Calculated properties

Within PBEsol, CaZr2Ir2 (space group I4/mmm) (remark: without LO-TO splitting) is found to have a highest-frequency Γ mode without LO–TO splitting of 238 cm-1.